First-principles data

At the LDA level, In3AlPSb3 (P3m1, #156) shows a formation energy of -0.1 eV/atom. At the r2SCAN level, RuPd2NiGe2 (P-4m2, #115) shows a formation energy of -0.3 eV/atom. At the HSE06 level, ReSSe (F-43m, #216) shows a formation energy of -0.6 eV/atom. According to r2SCAN-L, SrNi2Si2N (I4/mmm, #139) has a formation energy of -0.8 eV/atom. At the PBEsol level, ZrNiP (P-6m2, #187) shows a formation energy of -1.3 eV/atom. At the PET-OMat-S (machine-learned potential) level, In5N2PAs2 (Cm, #8) shows a formation energy of 0.0 eV/atom. At the PBEsol level, Cu3AsS4 (P-43m, #215) shows a formation energy of -0.2 eV/atom. As measured, Cu3AsS4 (enargite, Pmn21) has a formation enthalpy of -179 kJ/mol (298.15 K). According to HSE06, CaMg5La4 (P2/m, #10) has a formation energy of 0.0 eV/atom.